First-principles data

With PBEsol, we obtain for Mg₂YSbO₆ in R3, No. 146 a formation energy per atom of -2.6 eV atom⁻¹. Calculations on Cs₂TaCl₆ in P-3m1, No. 164 with LDA yield a formation energy per atom of -2.1 eV atom⁻¹. Experiment gives Cs2TaCl6 (Fm-3m) a formation enthalpy of -1711 kJ/mol (single crystal, 298 K).